Calculated properties

Formula; Space group; System; Functional; Remark; Result
monoclinic NiO4W; -; +3% biaxial strain in the (100) plane; HSE06 hybrid DFT; not the ground state; "distance from tungsten to the furthest atom in its first coordination sphere 2.139 Å; strain perpendicular to the (100) plane -2.729 %"
GeZr2S3Se3; P3m1; +0.75% biaxial strain in the (10-10) plane; r2SCAN+rVV10; -; mean atomic volume 23.4 Å³ per atom
monoclinic C4Hf2NbTa; P2/m, No. 10; on the lattice of Ti2TaNbC4; GGA-PBEsol; -; "λep 0.432; 300 K electron mean free path 9.435 nm"
cubic CdO2; -; -; GGA-PBEsol; -; frequency of the lowest Γ-point optical mode (negative values denote imaginary frequencies) 78.95 cm-1
orthorhombic As2GeK2; Ibam, No. 72; -; SCAN+rVV10; doubtful: it includes the strain energy of another functional's geometry; E_f -0.48 eV per atom
BaCaZnBi2; Cmc21; +1.5% biaxial strain in the (001) plane; GGA-PBEsol; -; "E(ε) − E(0) 3.700 meV atom⁻¹; ⟨σ∥⟩ (tension positive) 1.238 GPa"
cubic AlMn; Pm-3m, No. 221; -1% biaxial strain in the (111) plane; SevenNet-l3i5 (machine-learned potential); -; frequency of the lowest Γ-point optical mode (negative values denote imaginary frequencies) 303.1 cm-1
rhombohedral La2SbSe; R-3m, No. 166; -; HSE06 hybrid DFT; doubtful: it includes the strain energy of another functional's geometry; E_f -1.87 eV per atom